[LAK on r2SCAN geometries] underdense amorphous InGaZnO4 of density 4.75 g/cm³, Ga atom (bonded to 4 O; 3.14 Å from the defect) at interstitial H (charge -1; as a hydroxyl; nearest metals In at 2.6 Å, Zn at 2.7 Å, In at 2.7 Å, Ga at 3.0 Å and Ga at 3.1 Å) (remark: such values missed their lab check; a learned potential made the glass; metals trap two of the electrons, and in HSE06 such forms are almost never as stable as charge +1): ⁷¹Ga quadrupolar coupling constant C_Q = 28.1 MHz